First-principles data

Tl24PbZn7Cl40 (101) (I-4m2, no. 119) by r2SCAN → surface energy 0.17 J/m2
Sc2GeSe4 (100) (Fd-3m, no. 227) by r2SCAN (remark: may be polar) → surface energy 0.57 J/m2
Ag2ZnSiTe4 (110) (I-4, no. 82) by r2SCAN → surface energy 0.42 J/m2
PbAl2S4 (010) (Cccm, no. 66) by r2SCAN → surface energy 0.20 J/m2